the Ta3B2 (3 0 1) surface (space group No. 127) was studied in r2SCAN, where its work function equals 4.2 eV. Within r2SCAN+rVV10, NaSbP2S6 (space group P21) is found to have a computed band gap of 2.4 eV.